Simulation summary

Formula, Symmetry, Functional, Result
Sr4HgTl3, I4/mmm, r²SCAN, mean Bader atomic volume of strontium 21.9 Å³; mean Bader atomic volume of mercury 41.7 Å³; mean Bader atomic volume of thallium 45.1 Å³
Rb₃Sn₂S₂O₈Cl₃, C2/m, r²SCAN, elastic modulus c11 28.8 GPa; elastic modulus c12 11.6 GPa; elastic modulus c13 11.6 GPa; elastic modulus c22 61.0 GPa; elastic modulus c23 12.3 GPa; elastic modulus c33 37.7 GPa
Hg₃Sb₂Br₂, P1̄, r2SCAN+rVV10, magnitude of the Br quadrupole coupling constant 246 MHz; highest NQR transition frequency for Br 123 MHz
Nb₃TaSe₂, C2/m, r²SCAN, mean Bader atomic volume of tantalum 17.4 Å³; mean Bader atomic volume of niobium 16.2 Å³; mean Bader atomic volume of selenium 23.2 Å³
AuZr₂Ge₂, P4/mbm, r²SCAN, bare Drude plasma energy 2.76 eV; smallest principal Drude plasma energy ħω_p 2.16 eV; lowest-energy plasmon 16.98 eV; solar absorptance of an opaque sample 49 %; VLT (10 nm film) 23 %; spectral width of the hyperbolic regime 0.00 eV
KH₃S, Pmc2₁, HSE06, calculated E_gap 4.70 eV
Zn₈Sr₃Ba, P3m1, r²SCAN, shortest Zn–Zn distance 2.66 angstrom; Sr–Zn nearest-neighbor distance 3.25 angstrom; Ba–Zn nearest-neighbor distance 3.31 angstrom
D022 Pd₃Ta, I4/mmm, r²SCAN, R at λ = 450 nm 56 %; R at λ = 550 nm 53 %; R at λ = 633 nm 53 %; R at λ = 650 nm 53 %